First-principles data

Calculations on a surface Al atom (bonded to 4 O, and to Cl of the adsorbate; 0.8 Å above the adsorbate-free surface's top heavy atom) beside reacted WOCl4 (split into Cl2OW (on Al and O) and 2 × Cl (on Al)) on bare α-Al2O3(0001) (coverage 0.73 per nm²) with r2SCAN+rVV10 (remark: other products may be lower) yield a shortest bond length Al-O of 1.72 Å, a longest bond length Al-O of 2.20 Å and a bond length Al-Cl (to the adsorbate) of 2.14 Å.